Computed values

At the r2SCAN+rVV10 level, Ag at the coincidence interface of Cu(111) with two sheets of graphene (most stable site, one solute atom per 0.66 nm², matched at 12:13 surface cells, rotated by 16.1°, graphene strained by -1.5% and -1.5%) (remark: an idealized interface, with no sites tried inside the graphene) shows a shortest Ag-Cu distance from the solute of 2.59 Å, a shortest Ag-C distance from the solute of 3.05 Å, a Bader charge on the Ag solute atom of -0.11 e, a Hirshfeld spin moment of the Ag solute of 0.00 μB and a Voronoi cell volume of the Ag solute of 15.5 Å^3.

According to DFT (r2SCAN), Cu(Ag) Σ11 (332)/[1-10] symmetric tilt grain boundary, fcc Cu host with Ag at the boundary (most energetically favourable site, 1 impurity atom per 1.20 nm²) has a shortest Ag-Cu distance from the solute of 2.58 Å, a Bader charge on the Ag solute atom of -0.12 e and a Voronoi cell volume of the Ag solute of 13.9 Å^3.

According to DFT (r2SCAN), Ag at the coincidence interface of Cu(111) with bcc Ta(110) (lowest-energy site, 1 solute per 0.78 nm², 14:10 coincidence of surface cells, 10.2° rotation, Ta strained 3.1% and -2.7%) (remark: an idealized interface, with no sites tried inside the Ta) has a shortest Ag-Cu distance from the solute of 2.56 Å, a Bader charge on the Ag solute atom of -0.18 e and a Voronoi cell volume of the Ag solute of 12.8 Å^3.